Computed values

[PBEsol+DMFT] Fe2PtPd [P4/mmm], +1.6% biaxial strain in the (001) plane: largest long-lived d-shell local moment in the paramagnetic state = 2.787 Bohr magnetons, highest instantaneous on-site magnetic moment of the d electrons = 2.942 Bohr magnetons